DFT results

[harmonic transition-state theory on r2SCAN+rVV10//rev-vdW-DF2] elementary step NH3* + I* → NH2* + HI* on Co/Si-terminated CoSi2(110) (remark: the same calculation in rev-vdW-DF2 missed its lab check on barriers): log10 of the forward rate constant in site⁻¹ s⁻¹ at 200 °C and unit coverages = -3.0, log10 of the forward rate constant in site⁻¹ s⁻¹ at 300 °C and unit coverages = -0.4, log10 of the forward rate constant in site⁻¹ s⁻¹ at 400 °C and unit coverages = 1.5, 300 °C reverse rate constant per site at unit coverages, log10(k/s⁻¹) = 8.2
[harmonic transition-state theory on rev-vdW-DF2] scission of surface-bound CHOH into surface-bound CH and OH on the Al/Ru termination of RuAl(110) (remark: this method missed its lab check on barriers): log10(kf/s⁻¹) at 200 °C = 12.9, log10(kf/s⁻¹) at 300 °C = 12.9, log10(kf/s⁻¹) at 400 °C = 13.0, 300 °C reverse rate constant per site at unit coverages, log10(k/s⁻¹) = 1.9
[harmonic transition-state theory on optB88-vdW//rev-vdW-DF2] the reaction H2O* → OH* + H* on Si-terminated Mo3Si(110) precovered with 17.7 O per nm², 1.35 nm² cell (remark: the same calculation in rev-vdW-DF2 missed its lab check on clean surfaces' barriers; the surface itself rearranges; the layer rearranges into a lower form than its reference; the layer has a lower arrangement that the search missed; the barrier may be far too high, as the path may not begin at the reactant's lowest pose; counts from the reactant's rearranged layer; the top may be too high, as its layer is in a higher form than the reactant's; may include a further rebuilding of the surface; only an estimate, as no saddle converged; may be too fast, as any rise to the separated fragments isn't counted): log10(kf/s⁻¹) at 200 °C = -15.3, log10(kf/s⁻¹) at 300 °C = -10.4, log10(kf/s⁻¹) at 400 °C = -6.9
[harmonic transition-state theory on rev-vdW-DF2] dissociation of adsorbed HCOOH into adsorbed HCOO and H on I-precovered Mo(321) (5.4 I atoms per nm²), 1.11 nm² of surface per periodic cell (remark: this method missed its lab check on clean surfaces' barriers; the layer rearranges into a higher form than its reference, and a lower one may exist): log10(kf/s⁻¹) at 200 °C = 11.3, log10(kf/s⁻¹) at 300 °C = 11.8, log10(kf/s⁻¹) at 400 °C = 12.0, 300 °C reverse rate constant per site at unit coverages, log10(k/s⁻¹) = 0.1